Calculated properties

rev-vdW-DF2 run on ordered SnS1.5Se0.5 (space group Pm) (remark: doubtful: it relaxed to a cell whose proportions differ from the given one's by over 8%) finished: volume = 23.9 Å³ per atom
PBEsol+D3(BJ) run on Ca1 Cd1 O1 S1 (space group P63mc) finished: hole mass (harmonic mean over directions) = 0.507 m_e, shear modulus (Hill average) = 30.58 GPa, Young's modulus (Hill average) = 81.21 GPa, elastic constant C11 = 122.2 GPa, elastic constant C12 = 59.45 GPa
r²SCAN+SOC run on C1 Mn2 (space group P-3m1) finished: magnetic moment = 1.71 μB per atom
HSE06 run on B11 TiAg (space group P4/nmm), +1.6% uniaxial strain along [110], other dimensions held finished: computed band gap = 0.00 eV
mTASK run on paraelectric lithium tantalate, +2.25% shear deformation between [0001] and [1-100] finished: computed band gap = 4.41 eV; vs expt.: unstrained LiTaO3 (R3c): band gap 4.7 eV
PET-MAD-S 1.6 (machine-learned potential) run on Cl6 Ni1 Ra1 (space group R-3m) finished: bulk modulus = 25 GPa
r2SCAN run on Ca3 Lu1 N1 P2 (space group Immm) finished: hole mass (harmonic mean over directions) = 0.267 m_e
HSE06 run on Au1 O2 Rh1 (space group R-3m), +3.6% shear deformation between [1-100] and [0001] finished: computed band gap = 1.70 eV
r2SCAN run on As2 Cr1 Zr6 (space group P-62m), at a pressure of 5 GPa finished: lattice constant a = 7.401 Å, lattice constant c = 3.588 Å, density = 7.309 g/cm³, mean distance to the nearest neighbour = 2.724 Å, shortest distance from Cr to its first shell of neighbours = 2.566 Å, longest distance from Cr to its first shell of neighbours = 2.566 Å
rVV10 run on C17H22B10 (space group P-1) finished: lowest optical phonon at the zone centre (negative if imaginary) = 40.92 cm⁻¹
PBEsol run on CaCu2In2S5 (space group P1) finished: volume = 22.3 Å³ per atom
TPSS run on Rb4KH5 (space group R-3m) finished: computed smallest direct gap = 3.468 eV